Q: What does PW91 give for a neutral H interstitial in diamond-cubic Ge [Fd-3m] (54-atom cell) (remark: doubtful)?
A: The DOS within ~0.4 eV of E_F is 0.068 states/eV per atom.